Simulation summary

CsKMoO4 [P21/m] / r2SCAN meta-GGA / E above hull: 35 meV atom⁻¹ / atomisation energy per atom: 4.90 eV/atom / volumetric mass density: 3.44 g cm⁻³
YbNi₄Tl [F4̄3m, cubic] / r2SCAN meta-GGA / occupation n_6s per Tl atom: 1.2 / DOS-weighted average of E − E_F over occupied Tl 6s states: -7.55 eV / occupation n_6p per Tl atom: 2.2 / DOS-weighted average of E − E_F over occupied Tl 6p states: -3.54 eV
Cs3PdF5 [P4/mbm] / r2SCAN meta-GGA / E above hull: 0.0 meV atom⁻¹ / atomisation energy per atom: 3.66 eV/atom / volumetric mass density: 4.83 g cm⁻³
Ag(AsF₆)F [Imma, orthorhombic] / HSE06 hybrid DFT / computed band gap: 3.03 eV
BeZnSn₂As₄ [I4̄, tetragonal] / r2SCAN meta-GGA / m*_DOS (electrons): 0.097 m_0 / CB effective density of states at 300 K: 7.6e+17 cm^-3 / energy separation to the next conduction band: 0.22 eV / hole effective mass: 0.32 m_0 / effective hole mass for density of states calculations: 0.78 m_0 / effective density of states in the valence band at 300 K: 1.7e+19 cm^-3
ordered Mg₀.₅Hg₀.₅Se [P2₁/m, monoclinic] / r2SCAN+rVV10 / electron effective mass m_e* at 18° to [101̄]: 0.073 m_0 / electron effective mass m_e* at 13° to [101]: 0.11 m_0 / m_e* along b: 0.35 m_0
Hf₂NbBi [P4/mmm, tetragonal] / r2SCAN meta-GGA / N_5d(E_F) of Hf in states/(eV·Hf atom): 0.62 / N_4d(E_F) of Nb in states/(eV·Nb atom): 0.68 / N_6s(E_F) of Bi in states/(eV·Bi atom): 0.037 / N_6p(E_F) of Bi in states/(eV·Bi atom): 0.13
Tl₂SnTe₃ [Pnma, orthorhombic] / r2SCAN+rVV10 / average Bader volume of Tl: 30.2 Å³ / average Bader volume of Sn: 23.7 Å³ / average Bader volume of Te: 39.6 Å³